DFT results

Q: What does r2SCAN meta-GGA give for La$_2$RuAu (P2/m)?
A: The plasma frequency is 4.17 eV, the rms Fermi velocity is 5.64 ×10⁵ m/s, the resistivity times mean free path is 16.7 ×10⁻¹⁶ Ω m², the lowest plasma frequency is 3.50 eV, the highest plasma frequency is 4.82 eV and the resistivity times mean free path along best axis is 12.9 ×10⁻¹⁶ Ω m².

Q: What does r2SCAN meta-GGA give for V3P2 (P4/m)?
A: The plasma frequency is 1.80 eV, the rms Fermi velocity is 1.97 ×10⁵ m/s, the resistivity times mean free path is 32.9 ×10⁻¹⁶ Ω m², the lowest plasma frequency is 1.68 eV, the highest plasma frequency is 2.00 eV and the resistivity times mean free path along best axis is 27.2 ×10⁻¹⁶ Ω m².